Calculated properties

Formula & Space group & Functional & Minimum Cu–neighbor distance d_min [Å] \\
\hline
Li3CuF6 (lithium copper fluoride) & P21/c & DFT (PBE) & 1.918 \\